{"formula": "Zr₃FeCu₂S₈", "sg": "R-3m", "xc": "DFT-r2SCAN", "formation energy per atom [eV/atom]": -1.30}
{"formula": "NaCaTlSn", "sg": "F-43m", "xc": "DFT-r2SCAN", "formation energy per atom [eV/atom]": -0.43}